First-principles data

diamond cubic Si [Fd-3m], Sc on Si's site, charge 0, spin 1/2, about Cs symmetry, nucleus: Si with 4 Si at 2.32 to 2.36 Å, 2.32 Å from the atom with the most spin | DD-PBE0 on HSE06 geometries (remark: sensitive to the k-mesh; rough, as it's sensitive to the k-mesh; the isotropic part lacks core polarization) | isotropic hyperfine interaction with the ²⁹Si nucleus: 4.80 MHz | anisotropic ²⁹Si hyperfine constant b (A∥ = a + 2b): -2.69 MHz